| Compound | Symmetry | Case | Method | Remark | Result |
|---|---|---|---|---|---|
| Ba2ZnSi2O7(001) slab | C2/c | terminated by half a plane of ZnO, with O beneath | DFT (r2SCAN) | - | energy of occupied surface states above the valence band maximum 0.25 eV; unoccupied surface-state depth (Ec − Ess) 0.61 eV; directionally averaged tensile surface stress 0.2 N/m |
| RuAsP | Pmn2_1 | substitutional germanium on the phosphorus site (Ge_P) | r²SCAN with HSE06 band edges | - | (0/-) acceptor level above the valence band 0.01 eV; (0/-) acceptor level below the conduction band 0.99 eV |
| RuSi0.5Hf0.5 | Pm-3m | random alloy | DFT (r2SCAN) | - | ΔE_mix 7.7 meV atom⁻¹; regular-solution interaction parameter 0.061 eV per shared site; volumetric mass density 11.63 g/cm³; excess volume relative to Vegard's law 0.7 % |
| Co3Cr4(PO4)6(001) slab | P-1 | O-terminated, with Cr, O and P beneath, from the bulk band edges | hybrid DFT (HSE06) | - | valence band maximum below the vacuum level 7.35 eV |
| Li3BS3 | Pnma | hole trapped by its own lattice distortion | DFT (r2SCAN) | - | polaron stabilization energy 0.45 eV; energy level above the valence band maximum 1.57 eV; lattice distortion energy 1.12 eV |
| BaAl2Si3O4N4(130) slab | Cmc2_1 | AlON2-terminated, with Si beneath, from the bulk band edges | hybrid DFT (HSE06) | - | E_vac − E_CBM 1.67 eV |
| monoclinic Ga2S3 | Cc | interstitial Ga | r²SCAN with HSE06 band edges | further charges may be stable | (3+/+) transition level above the valence band 1.39 eV; (3+/+) transition level below the conduction band 1.55 eV; (+/0) donor level above the valence band 2.25 eV; (+/0) donor level below the conduction band 0.70 eV; (0/-) acceptor level above the valence band 2.37 eV; (0/-) acceptor level below the conduction band 0.58 eV |
| α-quartz SiO2 | P3_221 | potassium interstitial neighboring substitutional zirconium on the silicon site (K_i–Zr_Si) | DFT (r2SCAN) | the host may rearrange around Zr_Si–K_i(-1); Zr_Si–K_i(-1) may not be converged; the host may rearrange around K_i(-1) | binding energy of the complex ((Zr_Si-K_i)^{-} formed from Zr_Si^{0} + K_i^{-}, positive = bound) 0.45 eV |